Simulation summary

At the DFT-PBEsol level, a free-standing 2D crystal of HfO₂S₃SeZr (-2% biaxial strain in its plane) shows a theoretical lowest direct band-gap energy E_dir of 0.852 eV.
According to DFT-PBEsol, CoO₂Pd delafossite (-4.5% uniaxial strain along [1-100], other dimensions held) has an avg. Fermi velocity vF of 5.522 10⁵ m/s, an E(ε) − E(0) of 23.32 meV atom⁻¹ and a stress along the uniaxial loading direction (positive for tension) of -16.74 GPa.
According to DFT-PBE, AgCu₂Sn in F-43m has a density ρ of 8.909 g/cc, an average distance from each atom to its closest neighbor of 2.777 Å, an a-axis length of 6.413 Å and a ⟨d⟩ from the Sn site to its 8 NNs of 2.777 Å.
According to TPSS, Fe₂O₆SrTi in R3 has a theoretical lowest direct band-gap energy E_dir of 0.924 eV.
At the DFT-HSE06 level, a free-standing 2D crystal of GaSSeTl (remark: doubtful) shows a valence band maximum below the vacuum level of 7.21 eV.
According to DFT-PBE, SnSi7C8 in R3m (+2% biaxial strain in the (0001) plane) has a theoretical lowest direct band-gap energy E_dir of 2.393 eV.
According to PW91, CoIr in R-3m (-1.5% biaxial strain in the (0001) plane) (remark: not the ground state) has a net magnetization of 0.71 Bohr magnetons per atom.
According to DFT-PBEsol, ordered In₀.₅Ga₀.₅Sb in Pmmn has a density ρ of 5.981 g/cc, an average distance from each atom to its closest neighbor of 2.752 Å, an a-axis length of 4.306 Å, a lattice parameter b of 5.817 Å, a lattice parameter c of 9.490 Å and a ⟨d⟩ from the Sb site to its 3 NNs of 2.811 Å.
According to HSE06@PBE, ordered Mg₀.₅Zn₀.₅GeO₃ in R3 has a theoretical lowest direct band-gap energy E_dir of 4.607 eV.
According to DFT (LDA), fluorite-type CoSi2 in Fm-3m has a DOS near EF (about ±0.2 eV) of 0.334 states/eV per atom, an avg. Fermi velocity vF of 7.607 10⁵ m/s, a Voigt–Reuss–Hill shear modulus of 78.46 GPa, an E_VRH of 208.0 GPa, a C11 of 273.8 GPa and a C12 of 160.7 GPa. In experiments on it, the Young's modulus is 160 GPa, the C11 is 225 GPa (single crystal, 298 K, ultrasonic) and the C12 is 138 GPa (single crystal, 298 K, ultrasonic).
According to rev-vdW-DF2, Sb₂Se₂Te in R3m has a formation energy of -0.22 eV/atom.
At the DFT-PBE level, LaPt₄Si₄Y in P4mm shows a cell volume per atom of 18.0 Å3/atom.